FeMn3 [Pm-3m] by r²SCAN+rVV10 -> atomic volume 10.2 A^3/atom
GeSi2 [I41/amd], uniaxial strain ε = -1% along [100] by DFT-HSE06 -> computed E_gap 1.03 eV
SnRuMg2 [P63/mmc] by HSE12s -> N(E) within ~0.2 eV of EF 0.497 states/eV per atom
AuK2Br3Cl [Amm2] by DFT-HSE06 -> transverse elastic wave velocity in the polycrystal 1.245 km s⁻¹, elastic-constant Debye temperature TD 127.1 K
MgBe3SeTe3 [R3m], uniaxial strain ε = -1.6% along [0001] by DFT-PBEsol -> lowest zone-center optical phonon frequency (negative if imaginary) 33.37 cm^-1
HgBeMg2Te4 [P-42m] by SCAN+rVV10 -> enthalpy of formation -0.59 eV atom⁻¹
RuV2TiN4 [P-3m1] by DFT (LDA) -> N(E) within ~0.2 eV of EF 0.470 states/eV per atom
AgBSe2 [I-42d] by MS-PBEl -> average electron effective mass 0.16 m_0
Ru2YLaGe2Si4 [Amm2] by GAM -> atomic volume 17.3 A^3/atom
CaZn2SSe2 [I-4m2] by PET-OMAD-S (machine-learned potential) -> atomic volume 24.6 A^3/atom
GaIr2Y2 [Immm] by DFT-HSE06 -> atomic volume 20.1 A^3/atom
IrAuTe2 [R-3m] by DFT-PBEsol (remark: without LO-TO splitting) -> ω_max(Γ) 226 cm^-1